DFT results

NbMoV2O8 (space group Pmmm) by vdW-DF-cx -> mean density of states in a window of roughly ±0.4 eV centred on E$_F$ 0.539 states/eV per atom, spin polarization around the Fermi energy 54.97 %, largest single-site spin moment (m$_{max}$) 1.531 Bohr magnetons
AuCu$_3$Sn$_4$ (space group C2, no. 5), under biaxial strain of -0.5% in the (001) plane by LDA -> mean density of states in a window of roughly ±0.4 eV centred on E$_F$ 0.318 states/eV per atom, E(ε) − E(0) 0.464 meV per atom, mean in-plane stress (negative in compression) -0.821 GPa
SrHfZn$_6$Ge$_3$ (space group P$\bar{6}$, no. 174), +1.6% (0001) biaxial strain, out-of-plane dimension fixed by GGA-PBE -> mean density of states in a window of roughly ±0.4 eV centred on E$_F$ 0.264 states/eV per atom
W$_2$MoReS$_8$ (space group P3m1, no. 156), under biaxial strain of -0.8% in the (0001) plane by GFN1-xTB (tight binding) (remark: doubtful: it relaxed to a cell whose proportions differ from the given one's by over 8%) -> mean density of states in a window of roughly ±0.4 eV centred on E$_F$ 0.223 states/eV per atom, E(ε) − E(0) 1.561 meV per atom, mean in-plane stress (negative in compression) -1.726 GPa
MgMn$_6$Sn$_6$ (space group P6/mmm, no. 191), NM calculation by LDA (remark: doubtful) -> mean density of states in a window of roughly ±0.4 eV centred on E$_F$ 1.667 states/eV per atom
Sn$_2$Mo$_2$SSe$_7$ (space group P3m1, no. 156) by rev-vdW-DF2 -> mean density of states in a window of roughly ±0.4 eV centred on E$_F$ 0.390 states/eV per atom
Ti$_3$SiSe$_8$ (space group C2/m, no. 12), under biaxial strain of -1.6% in the (100) plane by GGA-PBEsol -> mean density of states in a window of roughly ±0.4 eV centred on E$_F$ 0.348 states/eV per atom, E(ε) − E(0) 4.232 meV per atom, mean in-plane stress (negative in compression) -2.065 GPa
MnNi (space group Amm2, no. 38), uniaxial ε_[010] = +3%, ε$_⊥$ = 0 by optB88-vdW (remark: doubtful: the average over energy may be far from the value at the Fermi level itself, and can even change the other way) -> mean density of states in a window of roughly ±0.4 eV centred on E$_F$ 1.256 states/eV per atom
Sc$_2$NbVGa$_4$Sb$_4$ (space group C222, no. 21), in the unit cell of Sc$_2$NbVAl$_4$Sb$_4$ by GGA-PBEsol -> mean density of states in a window of roughly ±0.4 eV centred on E$_F$ 0.531 states/eV per atom, largest single-site spin moment (m$_{max}$) 0.142 Bohr magnetons
CuIn2Al3O8 (space group Cm), +1.6% biaxial strain in the (001) plane by GGA-PBE -> mean density of states in a window of roughly ±0.4 eV centred on E$_F$ 0.115 states/eV per atom, spin polarization around the Fermi energy -23.98 %, largest single-site spin moment (m$_{max}$) 0.100 Bohr magnetons, E(ε) − E(0) 4.187 meV per atom, mean in-plane stress (negative in compression) 3.812 GPa
Ni$_3$GeSi$_2$ (space group Pm, no. 6), under uniaxial strain of -1% in the [001] direction by GGA-PBEsol -> mean density of states in a window of roughly ±0.4 eV centred on E$_F$ 0.315 states/eV per atom
Ta$_5$TiC$_3$Si$_3$ (space group Cm, no. 8) by SCAN -> mean density of states in a window of roughly ±0.4 eV centred on E$_F$ 0.395 states/eV per atom
Ta$_2$WCo$_9$ (space group R3m, no. 160) by GGA-PBEsol -> mean density of states in a window of roughly ±0.4 eV centred on E$_F$ 0.973 states/eV per atom
Si (space group R$\bar{3}$m, no. 166), P = 10 GPa by GGA-PBEsol -> mean density of states in a window of roughly ±0.4 eV centred on E$_F$ 0.407 states/eV per atom, enthalpy relative to the Pm$\bar{3}$m phase 10.00 meV per atom
Ba$_3$RhNbO$_7$ (space group I4mm, no. 107), under biaxial strain of -1.2% in the (100) plane by GGA-PBEsol (remark: doubtful) -> mean density of states in a window of roughly ±0.4 eV centred on E$_F$ 0.230 states/eV per atom
W$_2$MoS$_9$ (space group P$\bar{3}$m1, no. 164) by SCAN -> mean density of states in a window of roughly ±0.4 eV centred on E$_F$ 0.611 states/eV per atom
W$_3$NbS$_8$ (space group P$\bar{6}$m2, no. 187), under biaxial strain of +3% in the (0001) plane by r²SCAN+rVV10 (remark: doubtful) -> mean density of states in a window of roughly ±0.4 eV centred on E$_F$ 0.185 states/eV per atom
CaMgPt6O8 (space group Pm-3) by PW91 -> mean density of states in a window of roughly ±0.4 eV centred on E$_F$ 0.213 states/eV per atom
CoPtPdMn (space group Pmmm), -2.4% uniaxial strain along [010] by LDA -> mean density of states in a window of roughly ±0.4 eV centred on E$_F$ 1.217 states/eV per atom, largest single-site spin moment (m$_{max}$) 3.340 Bohr magnetons
MgZn2-type ThMn$_2$, [0001]–[1$\bar{1}$00] shear strain: +3% by GGA-PBEsol -> mean density of states in a window of roughly ±0.4 eV centred on E$_F$ 1.314 states/eV per atom, spin polarization around the Fermi energy -4.83 %, largest single-site spin moment (m$_{max}$) 1.705 Bohr magnetons, E(ε) − E(0) 1.540 meV per atom, shear stress component 0.988 GPa
AuCuSn$_2$ (space group R3, no. 146) by LDA -> mean density of states in a window of roughly ±0.4 eV centred on E$_F$ 0.356 states/eV per atom
ZrTi$_4$V$_2$N$_7$ (space group R3m, no. 160), under biaxial strain of +2% in the (0001) plane by LDA -> mean density of states in a window of roughly ±0.4 eV centred on E$_F$ 0.577 states/eV per atom
HfNbIr$_2$O$_8$ (space group C2/m, no. 12) by LDA -> mean density of states in a window of roughly ±0.4 eV centred on E$_F$ 0.316 states/eV per atom
MnS$_2$ (space group Pa$\bar{3}$, no. 205) by RPBE -> mean density of states in a window of roughly ±0.4 eV centred on E$_F$ 0.489 states/eV per atom, spin polarization around the Fermi energy -94.81 %, largest single-site spin moment (m$_{max}$) 1.088 Bohr magnetons; vs measured: MnS2 (pyrite, Pa-3): ordered moment 5 μB (for Mn)
Fe2CoNi (space group Pmm2), +3.6% shear strain between [001] and [010] by GGA-PBEsol -> mean density of states in a window of roughly ±0.4 eV centred on E$_F$ 1.131 states/eV per atom, largest single-site spin moment (m$_{max}$) 2.466 Bohr magnetons, E(ε) − E(0) 1.416 meV per atom, shear stress component 1.134 GPa
W$_2$C (space group Pbcn, no. 60), under uniaxial strain of +0.8% in the [001] direction by GGA-PBEsol -> mean density of states in a window of roughly ±0.4 eV centred on E$_F$ 0.469 states/eV per atom, E(ε) − E(0) 0.967 meV per atom, longitudinal stress in uniaxial tension (+) or compression (−) 3.285 GPa
ReW$_2$O$_9$ (space group P$\bar{3}$m1, no. 164), under uniaxial strain of -1% in the [11$\bar{2}$0] direction by LDA -> mean density of states in a window of roughly ±0.4 eV centred on E$_F$ 0.137 states/eV per atom, E(ε) − E(0) 1.003 meV per atom, longitudinal stress in uniaxial tension (+) or compression (−) -2.240 GPa
Mn$_3$Co$_2$PtGe$_6$ (space group Cmmm, no. 65) by AM05 -> mean density of states in a window of roughly ±0.4 eV centred on E$_F$ 0.580 states/eV per atom, spin polarization around the Fermi energy 9.62 %, largest single-site spin moment (m$_{max}$) 2.076 Bohr magnetons
Hf2WTiO8 (space group C2/m), -0.8% biaxial strain in the (010) plane by LDA (remark: doubtful) -> mean density of states in a window of roughly ±0.4 eV centred on E$_F$ 0.539 states/eV per atom
C14 NbCo2 (space group P63/mmc) by GGA-PBE -> mean density of states in a window of roughly ±0.4 eV centred on E$_F$ 1.489 states/eV per atom, spin polarization around the Fermi energy -10.94 %, largest single-site spin moment (m$_{max}$) 1.143 Bohr magnetons
TiCrN$_2$ (space group P$\bar{3}$m1, no. 164) by GGA-PBEsol -> mean density of states in a window of roughly ±0.4 eV centred on E$_F$ 0.613 states/eV per atom, spin polarization around the Fermi energy 33.04 %, largest single-site spin moment (m$_{max}$) 2.282 Bohr magnetons
NbBi$_2$O$_6$ (space group Pbca, no. 61), P = 10 GPa by r²SCAN+D3(BJ)-ATM+SOC -> mean density of states in a window of roughly ±0.4 eV centred on E$_F$ 0.365 states/eV per atom